DFT results

MnV [Pm-3m], (110) surface, 12.1 Å film; DFT-PBE (remark: doubtful); density of states within about 0.2 eV of the Fermi energy 0.801 states/eV per atom
BiFeI [Pmn2$_1$, #31], (100) facet, thickness t = 9.3 Å; DFT-PBE; density of states within about 0.2 eV of the Fermi energy 0.832 states/eV per atom; electron spin polarization in an energy window around E$_F$ -42.01 %; largest local magnetic moment (spin contribution) 2.618 μ_B
MoVN$_2$ [P6$_3$/mmc, #194], (10$\bar{1}$0) facet, thickness t = 7.3 Å; DFT (r2SCAN); density of states within about 0.2 eV of the Fermi energy 0.472 states/eV per atom
NiFe$_3$ [Cmmm, #65], (010) facet, thickness t = 3.9 Å; DFT-PBEsol; density of states within about 0.2 eV of the Fermi energy 1.208 states/eV per atom; electron spin polarization in an energy window around E$_F$ -65.42 %; largest local magnetic moment (spin contribution) 2.724 μ_B
NiCo$_2$Ir [P2$_1$/m, #11], (100) facet, thickness t = 10.3 Å; DFT-PBE; density of states within about 0.2 eV of the Fermi energy 1.244 states/eV per atom; electron spin polarization in an energy window around E$_F$ -41.12 %; largest local magnetic moment (spin contribution) 2.022 μ_B
VTaS$_5$ [Pmm2, #25], atomically thin sheet, 2-layer stack; DFT-PBE; density of states within about 0.2 eV of the Fermi energy 0.262 states/eV per atom
WTaS$_2$Se$_2$ [Pm, #6]; DFT-PBEsol; density of states within about 0.2 eV of the Fermi energy 0.456 states/eV per atom
NbS$_2$ [R$\bar{3}$m, #166], atomically thin sheet, 4-layer stack; DFT (LDA); density of states within about 0.2 eV of the Fermi energy 0.554 states/eV per atom